{"compound": "non-crystalline In–Ga–Zn oxide with [In]:[Ga]:[Zn] = 2:1:1", "system": "In atom (with a share of the trapped electrons; neighbours O at 2.17, 2.21, 2.25 and 2.26 Å; nearest metal Ga at 2.75 Å; 1.69 Å from the defect) at an O vacancy (charge 0; the missing O was bonded to 1 In, 1 Ga and 1 Zn; nearest metals Ga at 1.5 Å, In at 1.7 Å, Zn at 2.0 Å, Ga at 3.1 Å and Zn at 3.5 Å)", "method": "r²SCAN ΔSCF", "remark": "not checked against measurements; a learned potential made the glass", "ΔEB(In 3d) with respect to the pristine-film In average [eV]": 0.07}
{"compound": "amorphous InGaZnO4 of low density (4.75 g/cm³)", "system": "In atom (neighbours O at 2.09, 2.16, 2.19 and 2.27 Å; H at 1.79 Å; nearest metal Ga at 2.99 Å; 1.79 Å from the defect) at an O vacancy holding two H (charge 0; as two H on metals; the missing O was bonded to 2 In, 1 Ga and 1 Zn; nearest metals In at 2.0 Å, Ga at 2.3 Å, In at 2.5 Å, Zn at 2.5 Å and Zn at 3.4 Å)", "method": "LAK ΔSCF on r²SCAN geometries", "remark": "not checked against measurements; a learned potential made the glass", "ΔEB(In 3d) with respect to the pristine-film In average [eV]": 0.29}